DFT results

Formula	Space group	System	lab value	Theory	Remark	Result
rocksalt sodium bromide	Fm-3m, #225	-	bulk modulus = 19.9 GPa (298 K)	MACE-MPA-0 (machine-learned potential)	-	bulk modulus 19 GPa
lithium nitride hydride	I4_1/a, #88	(110) facet, 3.4 Å film	-	r2SCAN	-	ionization energy 2.74 eV
SnCuPF	P4/mmm, #123	-	-	AM05	-	energy of formation -0.61 eV/atom
SnPtSSe3	P3m1, #156	phosphorus replacing selenium (site 1 of 3), 1 in 12	-	r²SCAN+rVV10	-	density of states within about 0.4 eV of the Fermi level 0.190 states/eV per atom
beta-MnO2	P42/mnm	(100) surface, 4.5 Å film	-	PW91	not the ground state	surface energy 0.98 J/m2
MoPO5	P4/n	Si substituting for P, 1 in 4	-	r2SCAN	-	computed widest gap near the Fermi level 2.068 eV; computed gap between filled and empty levels 0.000 eV
La-123 (La-123)	-	nitrogen replacing oxygen (site 2 of 4), 14.3% N	-	PBEsol	-	lattice constant a 3.944 Å; lattice constant b 3.824 Å; lattice constant c 11.81 Å; mean distance from the doped site to its 2 nearest neighbours 1.912 Å; change in volume per atom 1.224 %
WMoSeTe3	P3m1, #156	-	-	rev-vdW-DF2	-	energy of formation -0.26 eV/atom